rev-vdW-DF2 gives a SiH2Cl2 adsorbate on Si-terminated Mo3Si(110) bearing 14.8 F atoms nm⁻² (simulation cell of 1.35 nm² in the surface plane) (remark: the surface itself rearranges; the layer rearranges into a lower form than its reference; it may split as it lands; may include a further rebuilding of the surface) a Cl–Si bond distance in the adsorbate of 2.06 angstrom and a Si–H bond distance in the adsorbate of 1.48 angstrom.